Simulation summary

Crystal	Functional	Remark	Shortest adsorbate-surface Ir-Ir bond length [Å]	Minimum bond length from adsorbed-species carbon to surface iridium [Å]	Longest intra-adsorbate C-C bond length [Å]	max. Ir-C bond length (adsorbate) [Å]
Ir(cyclo[CCH2CH2CHCHCH2CH2CH])(MeCp) adsorbed on Ir(211)	rev-vdW-DF2	some starts fell apart, so it may be short-lived	2.55	2.10	1.55	2.22